First-principles data

* NiTi₅Sb₃ in P6₃/mcm: r2SCAN G-modulus 71.4 GPa, elastic modulus (E) 181 GPa, Poisson's ratio 0.27, mass density 7.06 g cm⁻³, bulk modulus under hydrostatic loading 129 GPa, universal anisotropic index 0.10
* Ir₅VTi₄ in Pmmm: r2SCAN V local moment 0.71 μB